Task: estimate the DFT (r2SCAN) result for ScCrMn (space group Amm2, #38).
Answer: states at the Fermi level 0.78 per eV per atom

Task: estimate the DFT (r2SCAN) result for NbRh2Pt6 (space group C2/m, #12).
Answer: nearest neighbours (Nb–Pt) 2.72 Å, nearest neighbours (Nb–Rh) 2.72 Å and nearest neighbours (Pt–Pt) 2.73 Å